First-principles data

O⁻ production by DEA to gas-phase SbO2(OH) with SbO(OH) as the neutral fragment by ωB97M-V//ωB97X-D3(BJ) (remark: not checked against measurements) -> 0 K thermochemical limit for the reaction 0.59 eV
amorphous In-Zn oxide (In:Zn = 2:1), O vacancy (charge +1; the missing O was bonded to 3 In; nearest metals In at 1.8 Å, In at 2.3 Å, In at 3.4 Å, In at 3.6 Å and In at 3.7 Å) by HSE06 on r2SCAN geometries (remark: not checked against measurements; a learned potential made the glass; it may ionize in a larger cell; this form is never the stable one in HSE06) -> RMS field spread σ_B of the whole In, Ga and H EPR hyperfine pattern about its center of gravity 401.8 mT, rms EPR linewidth ΔB_rms (whole pattern, In, Ga and H hyperfine structure, top-contributing nucleus left out) 76.2 mT, PR_spin (fraction of cell, ≈170 atoms) 0.042